Calculated properties

* Si3Ge (space group P-4m2) with 12.5% of the Ge atoms replaced by In (1.5×10²¹ cm⁻³), ordered alloy, periodically repeated neutral dopants, lattice constants fixed at the undoped r2SCAN values, no SOC: HSE06 on r²SCAN geometries (remark: not checked against measurements) E_V − E_F (undoped host with the same number of holes in jellium) 0.434 eV